Simulation summary

Within r2SCAN, the C-P pair (interstitial C and P on Ru's site) in Ru (P63/mmc) (96-site supercell) is found to have a C-P distance (in the most stable configuration found) of 1.74 Å.